crystal; system; method; remark; result
an O vacancy near the interface of GeO2 on Ge(001); 0.9 Å into the amorphous GeO2 from interface 2, at a site bonded to 2 Ge; HSE06; "one site in one model; this method missed its lab check"; "effective electron correlation energy, U_eff, of the defect in charge state +1 -1.61 eV; effective electron correlation energy, U_eff, of the defect in charge state 0 3.68 eV; effective electron correlation energy, U_eff, of the defect in charge state -1 -1.29 eV"
interstitial F near the interface of amorphous Al2O3 on amorphous InGaZnO4; 6.3 Å into the amorphous InGaZnO4 from interface 2, bonded to 2 In at charge +1, bonded to 2 In + 1 Zn at charge -1; TASK; "one site in one model; includes a wider rearrangement of the stack; involves a charge at which the stack's own anions bond to each other; the defect moves or rebonds away from this site; not converged with the cell's size; its depth differs with its charge; the same calculation in HSE06 missed its lab check"; effective electron correlation energy, U_eff, of the defect in charge state 0 -1.04 eV
interstitial oxygen in amorphous indium gallium oxide (In:Ga = 1:1); site whose q = 0 relaxed structure is a peroxide, cation distances 2.00 Å (Ga) and 2.16 Å (In) for one O, 2.22, 2.34 and 2.53 Å (all In) for the other; DD-PBE0; "a learned potential made the glass; not checked against measurements, and a related check on crystals missed; a single hole may be bound too weakly; one site in one model; includes a lasting rearrangement of the glass"; effective electron–electron correlation energy U -1.26 eV
near-interfacial O_i defect in the Al2O3-on-4H-SiC(0001) structure; 0.4 Å into the amorphous Al2O3 from interface 2, the C face, (000-1), of 4H-SiC against Al2O3, bonded to 1 C + 2 Si at charge +2, bonded to 1 Al + 1 C at charge -2; r2SCAN; "one site in one model; includes a wider rearrangement of the stack; involves a charge that breaks a bond of the interface's own; not converged with the cell's size; the same calculation in HSE06 missed its lab check"; "effective electron correlation energy, U_eff, of the defect in charge state 0 1.41 eV; effective electron correlation energy, U_eff, of the defect in charge state -1 -0.37 eV"
As vacancy near the As-terminated GaAs(001)/Al2O3 interface; site 0.7 Å inside GaAs from interface 1, where the upper (001) face of GaAs, terminated by As, meets Al2O3, with 2 Al and 2 Ga nearest neighbours; r2SCAN; "one site in one model; includes a wider rearrangement of the stack; the defect moves or rebonds away from this site; the same calculation in HSE06 missed its lab check"; effective electron correlation energy, U_eff, of the defect in charge state 0 0.38 eV
near-interface O_i at the GaN(1-100)/SiO2 interface; 5.4 Å into the GaN from interface 1, bonded to 4 Ga at charge +2, bonded to 1 Ga + 1 N at charge 0; TASK; "one site in one model; includes a wider rearrangement of the stack; the defect moves or rebonds away from this site; the same calculation in HSE06 missed its lab check"; effective electron correlation energy, U_eff, of the defect in charge state +1 0.07 eV
H_i near a-SiO2 on β-Ga2O3(-201); 0.1 Å into the β-Ga2O3 from interface 2, bonded to 1 O at charge +1, bonded to 1 Ga at charge -1; HISS; "one site in one model; the H stays a proton, with its electrons on the stack's own atoms; its depth differs with its charge; the same calculation in HSE06 missed its lab check"; effective electron correlation energy, U_eff, of the defect in charge state 0 -2.73 eV
an O vacancy near the interface of HfO2/SiO2 on Si(110); 0.3 Å into the amorphous SiO2 from interface 2, the first interface of SiO2 with HfO2, at a site bonded to 1 Hf + 1 Si; HSE06; "one site in one model; includes a wider rearrangement of the stack; not converged with the cell's size; this method missed its lab check"; effective electron correlation energy, U_eff, of the defect in charge state +1 -1.57 eV
substitutional nitrogen impurity (N_O) in amorphous In-Ga-Zn-O of composition In:Ga:Zn = 2:3:1; at an O site with original bond lengths of 1.81 and 1.87 Å (Ga–O) and 2.25 Å (In–O); DD-PBE0; "a learned potential made the glass; not checked against measurements, and a related check on crystals missed; a single hole may be bound too weakly; one site in one model"; effective electron–electron correlation energy U -0.65 eV
near-interface In vacancy at Al2O3 on cation-terminated In0.5Ga0.5As(001); 3.3 Å into the In0.5Ga0.5As from interface 2, the lower cation-terminated (001) face of In0.5Ga0.5As against Al2O3, at a site bonded to 4 As; TASK; "one site in one model; the defect moves or rebonds away from this site; not converged with the cell's size; the same calculation in HSE06 missed its lab check"; effective electron correlation energy, U_eff, of the defect in charge state +2 -1.50 eV
N substituting for O near the interface of Al2O3 on Al0.25Ga0.75N(0001); interface 2 between Al0.25Ga0.75N (N face, (000-1)) and amorphous Al2O3, 4.5 Å into the Al2O3, 3 Al nearest neighbours; HISS; "one site in one model; the same calculation in HSE06 missed its lab check"; effective electron correlation energy, U_eff, of the defect in charge state 0 0.65 eV
V_Ga close to the coherent Al0.25Ga0.75N/GaN(0001) heterointerface, Al0.25Ga0.75N strained to GaN; d = 4.2 Å from interface 1 into Al0.25Ga0.75N, the Ga face (0001) of GaN against Al0.25Ga0.75N, 4-fold N coordination; TASK; "one site in one model; the defect moves or rebonds away from this site; a broken-symmetry spin state; the same calculation in HSE06 missed its lab check"; effective electron correlation energy, U_eff, of the defect in charge state +1 0.33 eV